DFT results

r2SCAN run on Ga8As7Sb [P3m1] finished: calculated occupied-unoccupied gap = 0.059 eV
LDA run on Zr5Mo(101) [P4/mmm, no. 123], thickness t = 12.7 Å (remark: doubtful: the cells may differ in a second way, such as a distortion that only some of them made, so their differences needn't come from the stated change) finished: density of states within about 0.2 eV of the Fermi energy = 1.286 states/eV per atom